First-principles data

We ran r2SCAN on trigonal MgHfRh2Ga2 in P-3m1 and found that its formation energy is -0.65 eV per atom.

We ran r2SCAN on monoclinic Au$_2$F$_{12}$Mg in #15 and found that its formation energy is -1.58 eV per atom.

We ran r2SCAN+rVV10 on monoclinic ScTe$_4$Tl$_2$Y in #10 and found that its formation energy is -1.15 eV per atom.

When tetragonal AsFeGeO in #129 is calculated with r2SCAN+rVV10, the formation energy is -0.33 eV per atom.

We ran r2SCAN on γ''-NbNi$_3$ and found that its formation energy is -0.27 eV per atom. Experimentally, NbNi3 (δ) has a formation enthalpy of -130 kJ/mol.

We ran r2SCAN+rVV10 on monoclinic C$_{12}$H$_{12}$Br$_2$N$_8$ in #15 and found that its formation energy is 0.06 eV per atom.

We ran r2SCAN on cubic AlAu$_2$Zr$_3$ in #227 and found that its formation energy is -0.52 eV per atom.

We ran r2SCAN+U on cubic CaCrF$_6$ in #225 and found that its formation energy is -3.26 eV per atom.

When AlTa3N4 in Pm-3m is calculated with r2SCAN, the formation energy is -0.86 eV per atom.

When Rb2Li2USe4 in C2/m is calculated with r2SCAN+rVV10, the formation energy is -1.55 eV per atom.

We ran r2SCAN+rVV10 on trigonal Br$_6$GaHgPa in #163 and found that its formation energy is -1.10 eV per atom.

When monoclinic Ca$_4$GeIr in #15 is calculated with r2SCAN, the formation energy is -0.50 eV per atom.

We ran r2SCAN on orthorhombic Mg$_6$NiPt$_5$ in #65 and found that its formation energy is -0.78 eV per atom.

We ran r2SCAN on monoclinic InNb$_2$Pd$_8$ in #12 and found that its formation energy is -0.40 eV per atom.

We ran r2SCAN+rVV10 on orthorhombic LiPr$_2$RbS$_4$ in #63 and found that its formation energy is -2.09 eV per atom.

When monoclinic F$_6$RaV in #12 is calculated with r2SCAN+U, the formation energy is -3.54 eV per atom.

We ran r2SCAN+U on orthorhombic BNi$_2$O$_4$ in #62 and found that its formation energy is -1.68 eV per atom.

We ran r2SCAN on tetragonal Fe$_2$MgPt$_9$ in #123 and found that its formation energy is -0.41 eV per atom.

When tetragonal CrPt$_{14}$W in #123 is calculated with r2SCAN, the formation energy is -0.19 eV per atom.

When tetragonal Cu$_3$La$_4$O$_4$S$_4$ in #121 is calculated with r2SCAN, the formation energy is -2.39 eV per atom.

When Ag4CoF7 in P-1 is calculated with r2SCAN+U, the formation energy is -1.49 eV per atom.

When SrFeCmHfO6 in F-43m is calculated with r2SCAN+U, the formation energy is -3.05 eV per atom.

We ran r2SCAN on tetragonal Co$_4$Ge$_2$Y in #136 and found that its formation energy is -0.30 eV per atom.

When triclinic C$_{14}$H$_{22}$CoN$_4$O$_{12}$ in #2 is calculated with r2SCAN+rVV10, the formation energy is -0.63 eV per atom.

When tetragonal O$_6$Sr$_2$TcZr in #123 is calculated with r2SCAN, the formation energy is -2.97 eV per atom.

When C8H6O3W in P21/c is calculated with r2SCAN+rVV10, the formation energy is -0.25 eV per atom.

When orthorhombic BaCuPuTe$_3$ in #63 is calculated with r2SCAN+rVV10, the formation energy is -1.35 eV per atom.

When monoclinic Ca$_3$In$_7$Ir$_4$ in #12 is calculated with r2SCAN, the formation energy is -0.44 eV per atom.

We ran r2SCAN+rVV10 on cubic Cl$_6$PdTl$_2$ in #225 and found that its formation energy is -0.98 eV per atom.

When monoclinic Na$_3$Pa$_2$Se$_6$Y in #12 is calculated with r2SCAN+rVV10, the formation energy is -1.64 eV per atom.

We ran r2SCAN on tetragonal CoMgSb in #129 and found that its formation energy is -0.21 eV per atom.

We ran r2SCAN+U on triclinic K$_3$O$_6$Sr$_2$W in #2 and found that its formation energy is -2.35 eV per atom.